When the reaction SiHCl3 → SiHCl2* + Cl* on bare Si(100), with buckled dimers (p(2×2)) (1.18 nm² cell) is calculated with r2SCAN+rVV10, the length of the new Si-Si bond in the product is 2.33 Å and the bond distance of the new Cl-Si bond in the final state is 2.08 Å.